Within MS-B86bl, tetragonal AuAg₂Y₂Sr (I4mm) is found to have an average volume per atom of 25.4 A^3/atom.